First-principles data

Pd4Co3CuO8 in R-3m was studied in SOGGA11 (remark: doubtful: it includes the strain energy of another functional's geometry), where its energy of mixing ΔE_mix (reference states: PdCoO₂ and PdCuO₂, both in space group R3̄m) equals 2.653 meV atom⁻¹.